Calculated properties

| Formula | System | Theory | Remark | Average ICOHP of the Cl-Ga bonds for added Cl coordinated to 1 Ga [eV] | Mean ICOBI per Cl–Ga bond, added Cl with 1 Ga neighbors |
|---|---|---|---|---|---|
| GaN(0001), with OH on three in four of the top Ga atoms and H2O on the rest, after adsorbing 1.0 HCl per nm² | 1.05 nm² cell | r²SCAN+rVV10 | from a provisional projection; the polar slab has an unscreened field; the starting surface has a lower form | -6.35 | 0.78 |
| hydroxylated β-Ga2O3(010) surface (initially 5.8 terminal OH nm⁻² and 5.8 bridging OH nm⁻²) at an adsorbed HCl coverage of 1.5 nm⁻² | 1.37 nm² surface cell | r²SCAN+rVV10 | from a provisional projection | -6.20 | 0.77 |